Within DFT-HSE06, a thin (100)-oriented layer of Co2Ge (~7 Å thick) is found to have a density of states N(E) averaged over approximately E_F ± 0.2 eV of 0.180 states/eV per atom, a spin polarization around the Fermi energy of 57.76 % and a largest atomic spin magnetic moment of 1.970 μB. the (110) beta-Ni2O7P2 surface (14.9 Å thick film) was studied in DFT-HSE06 (remark: not the ground state), where its theoretical energy gap equals 4.40 eV.